Computed values

Crystal  Symmetry  System  Method  Formation enthalpy [eV per atom]  experiment
Cu2VS4  P-42m  -  r²SCAN+rVV10  -0.6  -
Ba6RhP2  C2/m, no. 12  -  r²SCAN+rVV10  -0.7  -
Sm3Os  Pnma  -  r2SCAN meta-GGA  -0.2  -
C12H14IN6O2S  P-1, no. 2  -  r²SCAN+rVV10  -0.2  -
Mg(V0.125Al0.875)2O4  Fd-3m, no. 227  substitutionally disordered alloy  r²SCAN+U  -3.3  -
Rb2ScNpS4  P2/m, no. 10  -  r²SCAN+rVV10  -2.0  -
PuSnBr5  P-1, no. 2  -  r²SCAN+rVV10  -1.4  -
Cu2Sb (dicopper antimonide)  P4/nmm, no. 129  -  DFT (PBEsol)  0.0  formation enthalpy -11.7 kJ/mol (298 K)
Tl3Y3USe8  R-3m, no. 166  -  r²SCAN+rVV10  -1.6  -
MnZr6Br12  R-3, no. 148  -  r²SCAN+rVV10  -1.4  -
cubic Laves phase HfV2  -  -  PBE0  -0.1  -
stibnite Sb2S3  Pnma  -  revTPSS  -0.3  formation enthalpy -36 kcal/mol, or -0.312 eV/atom (298 K)
BaMg2IrAl  P4/mmm, no. 123  -  r2SCAN meta-GGA  -0.4  -
Ba6Sn2P  P2_1/c, no. 14  -  r2SCAN meta-GGA  -0.8  -
Sm4Pd4Si3  C2/c, no. 15  -  r2SCAN meta-GGA  -0.9  -
Sr2La3Ti2O10  Pm, no. 6  -  r²SCAN+U  -3.5  -
CsSrNpBr6  Cc, no. 9  -  r²SCAN+rVV10  -2.1  -
La2GeSi  C2/m, no. 12  -  r2SCAN meta-GGA  -0.9  -
InI  Cmcm  -  MS2  -0.4  formation enthalpy -116.3 kJ/mol (298 K)
Mn(SO4)2 (manganese(IV) sulfate)  P-1, no. 2  -  r²SCAN+U+rVV10  -1.5  -
Ba3Sr2As3  P63/mcm  -  r²SCAN+rVV10  -1.3  -
MgNi2O4  C2/m, no. 12  -  r²SCAN+U  -1.6  -
La2Ga  Immm, no. 71  -  r2SCAN meta-GGA  -0.4  -
half-Heusler hafnium nickel tin  -  -  MS2  -0.7  -